First-principles data

Formula	Method	Remark	Bi interstitial(cy) energy relative to the Bi ground-state configuration there [eV]
GB diffusion of Bi in the Σ5 (310)[001] symmetric tilt GB of fcc Cu	RPBE	the same calculation in r2SCAN missed its lab check; may depend on the cell's width	0.28